Simulation summary

r²SCAN+rVV10 run on NbGe2(10-10) (P6222)/HfZrO4(101) (P-1) [baddeleyite (-101)] interface (remark: this method failed a lab check: work of separation) finished: work of separation = 1.73 J/m²
r²SCAN+rVV10 run on TiSi2(001) (Fddd)/InP(110) (F-43m) interface (remark: this method failed a lab check: work of separation) finished: work of separation = 1.45 J/m²
r²SCAN+rVV10 run on Nb5Si3(100) (I4/mcm)/TiC(100) (Fm-3m) interface finished: work of separation = 2.87 J/m², shortest distance across = 2.18 Å, contact potential = -0.819 eV
r²SCAN+rVV10 run on InGaN2(100) (Pmc21) [wurtzite (11-20)]/CaS(100) (Fm-3m) interface finished: work of separation = 1.95 J/m², shortest distance across = 2.36 Å, interface dipole = 0.906 eV
r²SCAN+rVV10 run on bilayer TiNbSe4 (remark: this method failed a lab check: work of separation) finished: work of separation = 0.352 J/m²
r²SCAN+rVV10 run on Mg(10-10) (P63/mmc)/TaTe4(100) (P4/mcc) interface finished: work of separation = 1.18 J/m², shortest distance across = 2.80 Å, contact potential = -1.21 eV
r²SCAN+rVV10 run on ScAl3(110) (Pm-3m)/AlAs(110) (F-43m) interface (remark: this method failed a lab check: work of separation) finished: work of separation = 1.78 J/m²
r²SCAN+rVV10 run on La4O4Se3(110) (Amm2)/RbErS2(10-11) (R-3m) interface finished: work of separation = 1.02 J/m², shortest distance across = 2.17 Å, interface dipole = 0.272 eV
r²SCAN+rVV10 run on P42/m PdS(001) on P4mm BaTiO3(100) finished: work of separation = 0.942 J/m², shortest distance across = 2.00 Å, interface dipole = 2.69 eV
r²SCAN+rVV10 run on Cs2TeCl6(110) (Fm-3m)/CdCN2(01-12) (R-3m) interface finished: work of separation = 0.297 J/m², shortest distance across = 2.72 Å, interface dipole = -0.335 eV
r²SCAN+rVV10 run on Al(111) (Fm-3m)/BeSiN2(100) (Pna21) interface, fit 3 (remark: this method failed a lab check: work of separation) finished: work of separation = 2.38 J/m²
r²SCAN+rVV10 run on P2/c InNbO4(010) on I-42d CuInSe2(101) finished: work of separation = 0.655 J/m², shortest distance across = 2.12 Å, interface dipole = -0.412 eV
r²SCAN+rVV10 run on TiAlN2(001) (P4/mmm) [rock salt (100)]/Li3PO4(101) (Pnma) interface (remark: this method failed a lab check: work of separation) finished: work of separation = 1.15 J/m²
r²SCAN+rVV10 run on Au(111)/YAlO3(001) (orthorhombic perovskite type) (remark: this method failed a lab check: a work of adhesion's change between two substrates) finished: work of separation = 0.870 J/m², work of adhesion (at most twice the metal's surface energy) = 0.871 J/m², contact angle = 107 degrees
r²SCAN+rVV10 run on Cmcm FeAl6(100) on Fm-3m Cu(111), fit 2 finished: work of separation = 2.76 J/m², shortest distance across = 2.33 Å, contact potential = -0.974 eV
r²SCAN+rVV10 run on RbNdO2(0001) (R-3m)/BaNiF6(11-20) (R-3m) interface finished: work of separation = 0.931 J/m², shortest distance across = 2.67 Å, interface dipole = -5.31 eV
r²SCAN+rVV10 run on CoSi(111) (P213)/K3Bi(0001) (P63/mmc) interface (remark: this method failed a lab check: work of separation) finished: work of separation = 1.57 J/m²
r²SCAN+rVV10 run on CuAl2(110) (I4/mcm)/Y2SiO5(11-1) (C2/c) interface (remark: this method failed a lab check: work of separation) finished: work of separation = 1.34 J/m²
r²SCAN+rVV10 run on CuPN2(110) (I-42d)/MoS2(0001) (P63/mmc) interface finished: work of separation = 0.471 J/m², shortest distance across = 2.22 Å, interface dipole = 0.420 eV
r²SCAN+rVV10 run on Rh(001)/Al2O3(100) (β-gallia structure) (remark: this method failed a lab check: a work of adhesion's change between two substrates) finished: work of separation = 0.940 J/m², work of adhesion (at most twice the metal's surface energy) = 0.944 J/m², contact angle = 134 degrees
r²SCAN+rVV10 run on I41/amd Sn(101) on P-3m1 HfTe2(0001) finished: work of separation = 0.438 J/m², shortest distance across = 3.28 Å, contact potential = -0.764 eV
r²SCAN+rVV10 run on GeS(001) (Pnma)/GeTe(11-20) (R3m) interface finished: work of separation = 0.331 J/m², shortest distance across = 2.64 Å, interface dipole = 0.0735 eV
r²SCAN+rVV10 run on Im-3m Na(100) on Pm-3m YPd3(111), fit 4 finished: work of separation = 1.39 J/m², shortest distance across = 2.77 Å, contact potential = -1.48 eV
r²SCAN+rVV10 run on P-4m2 Ga2AsP(100) [zincblende (110)] on P-4m2 AlInP2(100) [zincblende (110)] finished: work of separation = 2.10 J/m², shortest distance across = 2.36 Å, interface dipole = -0.000491 eV
r²SCAN+rVV10 run on PtSe2(0001) (P-3m1)/LaBO3(100) (Pnma) interface (remark: this method failed a lab check: work of separation) finished: work of separation = 0.357 J/m²
r²SCAN+rVV10 run on RbYS2(0001) (R-3m)/GaAs(111)B (F-43m) interface finished: work of separation = 0.614 J/m², shortest distance across = 2.23 Å, interface dipole = -5.05 eV
r²SCAN+rVV10 run on TiN(100) (Fm-3m)/Ti3InN(100) (Pm-3m) interface finished: work of separation = 4.24 J/m², shortest distance across = 2.05 Å, contact potential = -0.892 eV
r²SCAN+rVV10 run on P63/mmc WSe2(0001) on Amm2 BaTiO3(100) finished: work of separation = 0.508 J/m², shortest distance across = 2.94 Å, interface dipole = -0.372 eV
r²SCAN+rVV10 run on CuAlTe2(110) (I-42d)/TiO2(101) (P42/mnm) interface finished: work of separation = 0.669 J/m², shortest distance across = 1.77 Å, interface dipole = 0.249 eV
r²SCAN+rVV10 run on CaWO4(101) (I41/a)/BaCO3(001) (Pnma) interface, fit 2 finished: work of separation = 0.945 J/m², shortest distance across = 2.34 Å, interface dipole = 1.50 eV
r²SCAN+rVV10 run on VIr3(100) (Pm-3m)/LaSe(100) (Fm-3m) interface finished: work of separation = 2.84 J/m², shortest distance across = 2.69 Å, contact potential = 2.84 eV
r²SCAN+rVV10 run on Tb(10-10) (P63/mmc)/Ga(001) (Cmce) interface finished: work of separation = 2.54 J/m², shortest distance across = 2.83 Å, contact potential = -0.801 eV